| crystal | space group | case | theory | remark | result |
|---|---|---|---|---|---|
| α-cristobalite SiO₂(101) slab bearing 4.9 single silanols (≡Si-OH) per square nanometer of surface | - | gain peak (mostly the N-C stretch of CH3 bonded to N) in the infrared difference spectrum (after less before, reacting groups only, field normal to the surface, 20 cm-1 line width) of the step O-H* + Hf(NEtMe)4 → O-Hf(NEtMe)3* + HNEtMe, 1.6 nm² supercell | r2SCAN+rVV10 | not checked against measurements; the product may have lower forms | IR intensity gain per cell, expressed as a single line of equal peak height 14 km/mol |
| low-density a-InGaZnO₄ (ρ = 5.24 g/cm³) | - | Ga atom (with a share of the trapped electrons; neighbours O at 1.85, 1.96 and 2.06 Å; nearest metal Zn at 2.41 Å; 1.71 Å from the defect) at an O vacancy (charge 0; the missing O was bonded to 2 Ga and 1 Zn; nearest metals Ga at 1.7 Å, Ga at 1.8 Å, Zn at 1.9 Å, Zn at 2.9 Å and Zn at 3.6 Å) | r2SCAN ΔSCF | not checked against measurements; a learned potential made the glass | ΔE_B(Ga 2p) with respect to the pristine-film Ga average -0.45 eV |
| Si0.5Ge0.5(100), with OH on each dimer's Si and H on its Ge, on alternate sides of the row | - | aniline adsorbed, 1.22 nm² slab cell, gas phase at 10 Pa | transition-state theory on HSE06-D3(BJ)//r2SCAN+rVV10 | not checked against measurements; one random arrangement of the alloy | log10(θ) at adsorption-desorption equilibrium for the intact molecule, 250 °C, reactions ignored -6.3 |
| Mo(110), with half a layer of O in threefold hollows (2×1) | - | C atom (bonded to O and Mo, and to 3 Mo of the surface) of intact adsorbed Mo(CO)6, coverage 0.89 per nm² | RPBE ΔSCF on r2SCAN+rVV10 geometries | its lab check passed, but had no case like this; at best metastable, as a reacted form is lower | binding energy of the C 1s photoemission line (zero at the Fermi level, calibrated using one measured line) 284.52 eV |
| amorphous Si3N4 with 4.3 NH2 and 4.3 NH per nm² | - | H2 adsorbed on a full inhibitor layer of HCOOH (bound by HCOOH + NH2* → CHO2* + NH3; 4.3 per nm²), 1.16 nm² cell, gas at 10 Pa | transition-state theory on rev-vdW-DF2//r2SCAN+rVV10 | r2SCAN+rVV10 missed its lab check on layers' densities and losses; one patch of a glass that a learned potential made; the slab has a lower form | log10(θ) at adsorption-desorption equilibrium for the intact molecule, 250 °C, reactions ignored -7.8 |
| monoclinic HfO2 | P21/c | interstitial B, charge -1, atom: Hf with 7 O at 2.12 to 2.27 Å and 1 B at 2.31 Å, 2.3 Å from the defect | r²SCAN | - | net Bader charge on Hf in the ground state 2.45 e; Bader charge difference Δq of Hf (defective minus pristine crystal) -0.20 e |
| Ru(0001) (clean surface) | - | ordered monolayer of the amine C12H27N (R-NH2 → RNH2*, R = dodecyl), 3.97 × 10¹⁴ molecules/cm², 1 per cell | optB88-vdW on rev-vdW-DF2 geometries | this kind of calculation missed its lab check; such changes were mostly too negative; noisy by about 0.05 eV | ΔWF upon coating -2.67 eV |
| H-capped silicon (100)-(2×1) surface, one H on each atom of the dimers | - | reaction H2 → H* + H* (opening one of the surface's Si-Si bonds), 1.18 nm² surface unit cell | optB88-vdW//r2SCAN+rVV10 | r2SCAN+rVV10 missed its lab check on barriers | E_a from the adsorbed state 2.51 eV; saddle-point energy relative to the isolated reactants 2.44 eV |